We ran PBEsol on MoTaHfSi6 (space group P2) and found that its lattice constant a is 4.746 Å, its cell length b is 6.573 Å and its c-axis length is 4.772 Å.
We ran LDA on a sheet of HfZrSe2Te2 (space group C2/m) (1 layer) (remark: doubtful: it includes the strain energy of another functional's geometry) and found that its formation energy per atom is -1.0 eV/atom.